| Crystal | Symmetry | System | Theory | Remark | Relative energy vs. Cmc21 ordering [meV/atom] |
|---|---|---|---|---|---|
| TaAlO4 | Cm | ordered, space group Cm, 50% unlike pairs | HSE06 | doubtful: it includes the strain energy of another functional's geometry | -41.50 |